First-principles data

compound	symmetry	theory	d ln M/d ln V	bulk modulus [GPa]
TiFeAl5	P4/mmm, no. 123	r2SCAN meta-GGA	3.07	111
FePd4Pt4	I4/mmm, no. 139	r2SCAN meta-GGA	0.57	218
Mn4P6ON12	I-43m, no. 217	r2SCAN meta-GGA	0.14	158
Ag3SnF8	C222, no. 21	r2SCAN meta-GGA	0.00	21.9
FeRu5Al6	Immm	r2SCAN meta-GGA	0.62	200
YCo	R-3m, no. 166	r2SCAN+rVV10	0.62	61.0
V2MoF8	C2/m	r2SCAN+U	0.09	78.5
Hf3TiN	Pm-3m, no. 221	r2SCAN meta-GGA	2.70	154